DFT results

Formula & Symmetry & Case & Functional & Remark & Hole effective mass (harmonic mean over directions) [m₀] \\
\hline
ordered Mg₀.₅Cd₀.₅In₂O₄ & No. 216 & at the lattice parameters of MgCdGa₄O₈ & PBE & doubtful & 6.458 \\